DFT results

According to r²SCAN, a near-interface oxygen vacancy in the HfO2/In-terminated InP(001) stack (0.3 Å into the amorphous HfO2 from interface 1, the upper cation-terminated (001) face of InP against HfO2, at a site bonded to 1 Hf + 2 In, Fermi level at the VBM of InP, against O2 molecules) (remark: one site in one model; includes a wider rearrangement of the stack; not converged with the cell's size; a lower structure may be missing; not checked against measurements) has a formation energy (charge +2) of -0.06 eV.
According to HISS, a silicon vacancy close to the Si(001)/HfSiO4 interface (4.6 Å from interface 1 into the Si, upper (001) Si face in contact with HfSiO4, 4×Si bonds at the site, EF at Si valence-band top, chemical potential from Si) (remark: one site in one model; a nearby site is lower; a lower state of another sort isn't counted; not converged with the cell's size; not checked against measurements) has a formation energy (charge +1) of 3.58 eV and a formation energy (charge -1) of 4.86 eV.
According to HISS, a missing In atom near the interface of Al2O3 on In0.5Ga0.5As(001) terminated by cations (0.3 Å into the In0.5Ga0.5As from interface 2, the lower cation-terminated (001) face of In0.5Ga0.5As against Al2O3, at a site bonded to 2 As + 3 O, Fermi level at the VBM of In0.5Ga0.5As, against tetragonal In) (remark: one site in one model; includes a wider rearrangement of the stack; a hybrid's energy for a metal is a doubtful reference; not checked against measurements) has a formation energy (charge +2) of 2.97 eV, a formation energy (charge -2) of 4.99 eV and a formation energy (charge -3) of 5.99 eV.
According to HISS, substitutional nitrogen (N_O) near the interface in an amorphous HfO2-on-SiO2 stack, both layers amorphous (1.3 Å into the amorphous HfO2 from interface 1, at a site bonded to 3 Hf, Fermi level at the VBM of amorphous HfO2, against N2 molecules and O2 molecules) (remark: one site in one model; not checked against measurements) has a formation energy (charge 0) of 5.47 eV and a formation energy (charge -1) of 8.09 eV.